DFT results

| formula | system | functional | remark | isotropic ⁹⁵Mo hyperfine coupling a [MHz] | axial ⁹⁵Mo hyperfine coupling b (A∥ = a + 2b) [MHz] |
|---|---|---|---|---|---|
| baddeleyite-type hafnia | Mo substitutional on Hf, charge +1, spin 1/2, about C1 symmetry, nucleus: Mo with 7 O at 1.89 to 2.26 Å, part of the defect and with the most spin | r2SCAN on HSE06 geometries | transition-metal guests' couplings missed their lab check; the orbital term is left out, and may be large | 81.9 | -33.2 |